When a (203) slab of In5S7 (indium sulfide) [C2/m, No. 12] is calculated with r2SCAN, the surface energy is 0.22 J/m2.
When the (102) surface of CdIn2GeAs4 [I-4] is calculated with r2SCAN+rVV10, the surface energy is 0.68 J/m2.
We ran r2SCAN on GaAl3As4 [P3m1] and found that its net magnetic moment is 0.00 μB/atom.
We ran HSE06 on Li3Al2(AsO4)3 [Ia-3d] and found that its net magnetic moment is 0.00 μB/atom.
We ran r2SCAN on Bi3TeO7 [C2221] and found that its root-mean-square Fermi velocity is 2.93 10⁵ m/s, its plasma frequency along a is 0.64 eV, its plasma frequency along b is 0.65 eV and its plasma frequency along c is 2.22 eV.
When PdGe2 (palladium germanide) [Fm-3m, No. 225] is calculated with r2SCAN, the spin polarisation of the current, negative for the minority spin is 0.00 %, the lowest plasma frequency of any direction is 6.90 eV, the highest plasma frequency of any direction is 6.90 eV, the resistivity times mean free path is 10.5 10⁻¹⁶ Ω m², the resistivity times mean free path, along the best axis is 10.5 10⁻¹⁶ Ω m² and the resistivity times mean free path, along the worst axis is 10.5 10⁻¹⁶ Ω m².
We ran HSE06 on scandium disilicate (Sc2Si2O7) [P21/c, No. 14] and found that its calculated band gap is 6.68 eV.
When BaSr2Hf6N9 [P-31m] is calculated with PBEsol, the formation energy is -1.61 eV/atom.